First-principles data

Calculations on BiSc3Se2 (Immm, #71) (on the lattice of Sc3BiTe2) with GGA-PBEsol yield a density of states within about 0.2 eV of the Fermi level of 0.672 states/eV per atom.

Calculations on HfCu2P2 (P-3m1, #164) (-1.5% biaxial strain in the (0001) plane) with HSE yield a theoretical band gap of 0.00 eV.

Calculations on AlIn4N5 (Cm, #8) with HSE yield a volume of 14.3 Å³/atom.

With MACE-MPA-0+D3(BJ) (machine-learned potential), we obtain for BeCuGaS3 (Cc) (remark: without LO-TO splitting) a highest zone-center phonon frequency of 545 cm-1.